First-principles data

Q: What does r2SCAN ΔSCF give for a Ga atom (neighbours O at 1.83, 1.86, 1.87 and 1.88 Å; nearest metal Zn at 2.89 Å) in non-crystalline InGaZnO₄ formed by cooling at 270 kelvin per picosecond (no defects, quench #4) (remark: not checked against measurements; a learned potential made the glass)?
A: The E_B(Ga 2p) − ⟨E_B(Ga 2p, defect-free film)⟩ is 0.16 eV.